compound, space group, system, method, remark, result
Mo, "Im-3m, cubic", "ruthenium atoms randomly occupying molybdenum lattice sites, 6.0 per 100 lattice sites", r²SCAN on PBEsol geometries, -, DOS at EF 0.70 states/(eV atom)
aqueous-phase scission of the silicon–oxygen bond in Si(OSiH3)F2-OSiH3 (a molecular model for SiO2) by the F⁻ ion, -, "2 further explicit waters, etchant at 1 mol/L, associative path", DLPNO-CCSD(T)/CBS//B3LYP-D4 plus ωB97M-V/SMD solvation, this method missed its lab check, "relative Gibbs energy of the pre-reactive complex (25 °C, separated reactants as zero) 38.4 kJ/mol; Gibbs free energy of the first intermediate (adduct) relative to the separated reactants at 25 °C -22.7 kJ/mol; free energy of the second transition state (formation of the Si–O bond) relative to the isolated reactants at 25 °C 8.5 kJ/mol; Gibbs free energy of the second intermediate (adduct) relative to the separated reactants at 25 °C 8.9 kJ/mol; ΔG‡ of TS3 (step with 2 H transfers) with respect to the separated reactants at 25 °C 54.3 kJ/mol; relative Gibbs energy of intermediate 3 (adduct, 25 °C, separated reactants = 0) 33.9 kJ/mol"
gas-phase oxidative addition Rh(EtCp) + GeH4 → RhH(EtCp)(GeH3), -, -, ωB97X-D3(BJ), -, Hirshfeld partial charge on the Rh atom of the first reactant 0.23 e; reacting Ge-H bond distance in reactant 2 1.53 Å; Mayer bond order of the reacting Ge-H bond in the second reactant 0.96; Hirshfeld (stockholder) charge of germanium in the second reactant 0.24 e
a free-standing (110) film of 12 cation layers cut from anatase (I41/amd) TiO2, -, with 3 H2O taken up on each face per 25 Å² cell, r²SCAN on r²SCAN+rVV10 geometries, the same calculation in r2SCAN+rVV10 missed its lab check, "E_surf (mean of both faces, relative to the crystal and free H2O at 0 K) -0.71 J m⁻²; ΔE per adsorbed H2O with respect to the clean film (negative when adsorption is favored) -1.081 eV"
Ga3AlP4, "P-43m, cubic", "carbon-on-aluminum substitution (C_Al), an ordered alloy, with the pure elements as reservoirs", HSE, not checked against measurements, energy of defect formation with the Fermi level at the gap centre 5.00 eV; stable charge state q at midgap EF 1 e; E_form at the VBM (q = +1) 3.86 eV; E_form at the VBM (q = -1) 6.97 eV
GaAl3P4, "P-43m, cubic", "ruthenium-on-gallium substitution (Ru_Ga), an ordered alloy", r²SCAN with HSE06 band edges, less sure for a partly filled d or f shell; a charge may not be stable, (-/2-) charge transition level above the VBM 2.24 eV; (-/2-) charge transition level below the CBM 0.07 eV
"aqueous cleavage of the Si-Ge bond of SiH-Ge at a corner of a ten-atom cage cut from silicon and capped with H, as on a (111) face, with Si elsewhere (a cluster model of SiGe) by HF2⁻", -, "3 further explicit waters, etchant at 1 mol/L, associative path", ωB97M-V/SMD//B3LYP-D4, this method missed its lab check, "relative Gibbs energy of the pre-reactive complex (25 °C, separated reactants as zero) 25.9 kJ/mol; ΔG_TS1 relative to the sum of the isolated reactants (Si–F bond making, T = 25 °C) 60.4 kJ/mol; Gibbs free energy of the first intermediate (adduct) relative to the separated reactants at 25 °C 52.9 kJ/mol; ΔG(IM2) relative to isolated reactants (bond cleaved, new group on central atom, T = 25 °C) 72.5 kJ/mol; TS3 free energy referenced to the free reactants (H transfer, 25 °C) 73.6 kJ/mol; Gibbs free energy change from the separated reactants to the product complex at 25 °C -28.3 kJ/mol"
Si(111) with a full monolayer of H in on-top sites, -, "band of the N-C stretch of CH2 bonded to C and N (mixed with the N-C stretch of CH3 bonded to N; 3 modes per cell) at the reacting site after the step Si-H* + Hf(NEtMe)4 → Si-Hf(NEtMe)3* + HNEtMe, 1.2 nm² cell", r²SCAN+rVV10, the product may have lower forms, mean bond length ⟨r⟩ of the stretching bonds 1.454 Å; Cartesian force constant of the bonded pair projected onto the bond axis 18.9 eV/Å²; contribution of the assigned motion to the band 41 %